Simulation summary

N on O's site near the interface of amorphous Al2O3 on amorphous InGaZnO4, 6.6 Å into the amorphous InGaZnO4 from interface 2, at a site bonded to 2 Ga + 1 In + 1 Zn / TASK (remark: one site in one model; a metastable level in HSE06; the glass itself may hold the carrier; includes a wider rearrangement of the stack; the same calculation in HSE06 missed its lab check) / thermodynamic charge-state transition energy (0/-1) measured from the valence band top of amorphous InGaZnO$_{4}$: 0.52 eV
interstitial O near the interface of amorphous SiO2 on amorphous InGaZnO4, 3.7 Å into the amorphous InGaZnO4 from interface 1, bonded to 1 O at charge +2, bonded to 2 Ga + 1 In at charge -2 / r2SCAN meta-GGA (remark: one site in one model; a metastable level in HSE06; the glass itself may hold the carrier; includes a wider rearrangement of the stack; the defect moves or rebonds away from this site; its depth differs with its charge; the same calculation in HSE06 missed its lab check) / thermodynamic charge-state transition energy (+1/0) measured from the valence band top of amorphous InGaZnO$_{4}$: 0.26 eV